Compound  System  Theory  Remark  Transition level below conduction band (+1/0) [eV]  Transition level above valence band (+1/0) [eV]
N on O's site in amorphous InGaZnO4 (cooled at 3 K/ps)  at an O site originally bonded to Ga at 1.88 Å, Zn at 2.02 Å, Zn at 2.10 Å, In at 2.29 Å  HSE  a learned potential made the glass; not checked against measurements, and a related check on crystals missed; a single hole may be bound too weakly; one site in one model; includes a lasting rearrangement of the glass  0.21  2.37